DFT results

When Ga5Al2As4Sb3 (R3m) (-0.5% biaxial strain in the (10-10) plane) is calculated with GGA-PBEsol, the softest optical mode frequency at q = 0 (negative if unstable) is 29.42 cm-1.
We ran r²SCAN on La2CuOsSi6 (Amm2, orthorhombic) and found that its calculated band-gap energy is 0.00 eV.